Compound & Case & Method & Remark & Initial-state O 1s binding energy relative to the average for oxygen in the defect-free film [eV] & Initial-state O 1s core-level binding energy shift relative to the same atom in the defect-free structure [eV] \\
\hline
amorphous InGaZnO4 of low density (4.75 g/cm³) & O atom (bonded to 1 In and 2 Ga; 3.09 Å from the defect) at an O vacancy (charge +2; the missing O was bonded to 1 In and 2 Ga; nearest metals Ga at 1.9 Å, Ga at 2.0 Å, In at 2.4 Å, Ga at 3.3 Å and Ga at 3.5 Å) & r²SCAN & not checked against measurements; a learned potential made the glass; without the cell's charged background, about 0.2 eV higher per unit of positive charge; with the core hole its sign may differ & 0.19 & 0.25 \\